Simulation summary

CH3N(CH2)CH2CH2N(CH3)CH3 adsorbate on NiAl(100), Al-terminated by rev-vdW-DF2 => Bader charge on the adsorbate (net) -1.09 e, work-function difference between the surface with and without the adsorbate, one adsorbate per 1.0 nm² -1.55 eV, highest harmonic wavenumber of the adsorbate 3016 1/cm